Computed values

Within r2SCAN+rVV10, EuCl2 (Fm-3m) is found to have a volume of 27.3 Å³ per atom.

monoclinic CrLiO4Tc (Pc) was studied in r2SCAN+U, where its net moment equals 0.00 μB per atom.

Within hybrid DFT (HSE06), orthorhombic AuLaO3 (Ama2) is found to have a calculated band gap of 3.49 eV.

cubic caesium hydride (Fd-3m) was studied in DFT (r2SCAN), where its energy of formation equals 0.18 eV per atom. Experiment gives CsH (Fm-3m) a formation enthalpy of -49.91 kJ/mol.